Simulation summary

r2SCAN meta-GGA gives La6 S2 Se1 Te3 [C2/m] a volume per atom of 30.2 Å3/atom.